MgHg6Se5Te2 (space group R3m) (-2.4% biaxial strain in the (0001) plane, other dimensions held) was studied in r2SCAN (remark: without LO-TO splitting), where its ω_max(Γ) equals 326 1/cm.

the tantalum ruthenium phosphide TaRuP (space group F-43m, cubic) (in the TaRuAs lattice) was studied in DSH, where its calculated lowest direct bandgap equals 1.569 eV.

the cesium neodymium oxide CsNdO2 (space group R-3m, rhombohedral) (at 8 GPa) was studied in r2SCAN, where its maximum atom-resolved spin moment equals 2.896 μB.

Within PBEsol, BeMgSnSiP4 (space group I-4, tetragonal) is found to have a hole effective mass (harmonic mean over directions) of 0.300 m₀, a GH of 38.54 GPa, an isotropic Young's modulus in the Voigt–Reuss–Hill (VRH) scheme of 98.90 GPa, a C11 of 106.1 GPa and a C12 of 58.07 GPa.